tetragonal Ca4ZnO5 (I4/mmm, tetragonal), under uniaxial strain of +1.6% in the [001] direction / WC / calculated band gap 2.40 eV
tetragonal Sr2H2ClBr (P4mm, tetragonal) / DFT-PBEsol / calculated band gap 3.68 eV
orthorhombic Na2CuP (Cmcm, orthorhombic), uniaxially strained by +2.4% along [100], zero transverse strain / GLLB-SC / calculated band gap 1.99 eV
orthorhombic Sn2GeSiO8 (Pmmm, orthorhombic), under uniaxial strain of -1.6% in the [100] direction / DFT-PBE / calculated band gap 1.06 eV
CdSnSb2 (R3m), +1.5% uniaxial strain along [1-100], other dimensions held / DFT-PBEsol / calculated band gap 0.00 eV
GaAl5P3As3 (P3m1) / DFT-PBEsol / calculated band gap 1.19 eV
hexagonal La2O3 (P-3m1) / PBE+D3(BJ) / calculated band gap 3.84 eV [experimental value: band gap 6.0 eV (indirect, approximate)]
hexagonal TiZrN2 (P-6m2, hexagonal) / LAK / calculated band gap 0.00 eV